Computed values

| crystal | theory | result |
|---|---|---|
| F-doped W Σ5(310) GB (tight-site substitution) | PET-MAD (a learned potential) | segregation energy normalised per defect -2.39 eV; specific grain-boundary energy -0.253 J/m2; excess volume 1.25 Å |
| P-doped a-Ti0.33Si0.67/Si contact (sample 4, dopant on Si site 1 in plane 3, with 4 Si neighbors) | a tunnelling model on HSE06 + spin-orbit coupling | log10 of the specific contact resistance in Ω cm² -9.45 |
| O2 on the oxygen-precovered (110) surface of niobium (1/2 monolayer O) | the mean of r²SCAN and BEEF-vdW | energy barrier for O2 dissociation 0.00 eV; reaction energy for dissociative O2 adsorption -8.25 eV; work function before O2 adsorption 5.01 eV |
| In-doped a-Ti0.33(Si,Ge)0.67/Si0.5Ge0.5 contact sample 4 (dopant on Si site 1, plane 2, coordination: 1 Ge + 3 Si) | a tunnelling model on r²SCAN (VASP, relaxed) | log10 of the specific contact resistance in Ω cm² -9.12 |
| Ge hopping along Si¹⁺-O-Pt(for Si⁴⁺) at a Si(110)/SiO2 interface, model D (across 16: Si-O-Si 140°) | PET-MAD (a learned potential) | formation energy E_f relative to the atom in bulk crystalline Si 1.26 eV; ΔE of the hop 0.100 eV |
| Sb_Si in the film at the a-Ti0.33Si0.67/Si interface (sample 4, site 4, neighbors: 2 Ti, 3 Si) | r²SCAN (VASP, relaxed, spin orbit: False) | segregation energy E_seg from the bulk -1.04 eV; change in electron Schottky barrier height -0.09 eV; V_doped − V_undoped 4.90 Å3 |
| Ge diffusion step along O-Si⁴⁺-O in a-SiO2 (model A, site 79, θ(Si-O-Si) = 137°, 138°) | PET-MAD (a learned potential) | ΔE of the hop 0.137 eV; E_mig 1.01 eV |
| interfacial He migration in Si(111)/SiO2 (model E, O-Si⁴⁺-O path around site 1, θ(Si-O-Si) = 121° and 128°, strain ε = -1.5%) | PET-MAD (a learned potential) | formation energy E_f relative to the atom in bulk crystalline Si -1.03 eV; E_mig 0.305 eV |